According to r2SCAN meta-GGA, chalcopyrite zinc germanium phosphide [I-42d, no. 122] ((110) in-plane biaxial strain of -1%) has a perpendicular strain ε_⊥ along the (110) normal of 0.541 %.
At the r2SCAN meta-GGA level, Al3PSb2 [I-4m2] (-1% biaxial strain in the (110) plane) shows a perpendicular strain ε_⊥ along the (110) normal of 0.933 %.
According to GGA-PBEsol, GaBP2 [P-4m2, no. 115] ((110) in-plane biaxial strain of +1.2%) has a perpendicular strain ε_⊥ along the (110) normal of -0.943 %.
At the GGA-PBEsol level, Mg2NF [I41/amd] (-1% biaxial strain in the (110) plane) shows a perpendicular strain ε_⊥ along the (110) normal of 0.393 %.
According to r2SCAN meta-GGA, the Sc-Nb-Mo-Ga compound ScNbMoGa [P4mm, no. 99] ((110) in-plane biaxial strain of -0.5%) has a perpendicular strain ε_⊥ along the (110) normal of 0.455 %.
At the r2SCAN meta-GGA level, the Ta-Ir-Co-Al compound TaIrCoAl [R3m, no. 160] ((110) in-plane biaxial strain of -1%) shows a perpendicular strain ε_⊥ along the (110) normal of 0.783 %.
According to r2SCAN meta-GGA, Rb2SeCl4IBr [I4mm] (+2.4% biaxial strain in the (110) plane) has a perpendicular strain ε_⊥ along the (110) normal of -2.086 %.
At the r2SCAN meta-GGA level, InAl2P2As [I-4m2, no. 119] ((110) in-plane biaxial strain of -4.5%) shows a perpendicular strain ε_⊥ along the (110) normal of 4.325 %.
At the r2SCAN meta-GGA level, RuSn2 [I4/mcm] (+2% biaxial strain in the (110) plane) shows a perpendicular strain ε_⊥ along the (110) normal of -1.494 %.
According to HSE06 hybrid DFT, zircon-type hafnium silicate ((110) in-plane biaxial strain of +2%) has a perpendicular strain ε_⊥ along the (110) normal of -2.296 %.
At the r2SCAN meta-GGA level, GeSe2 [I-42d] (+1.5% biaxial strain in the (110) plane) shows a perpendicular strain ε_⊥ along the (110) normal of -1.443 %.
At the r2SCAN meta-GGA level, AgCu2SbTe4 [I-42m, no. 121] ((110) in-plane biaxial strain of +0.75%) shows a perpendicular strain ε_⊥ along the (110) normal of -0.630 %.